First-principles data

Task: estimate the r2SCAN+rVV10 result for GaAlTl₂Se₄ (I4̄2m) (remark: doubtful: the cell and its end members may not have kept one structure).
Answer: ΔE_mix vs. I4/mcm TlGaSe₂ and I4/mcm TlAlSe₂ 1.790 meV per atom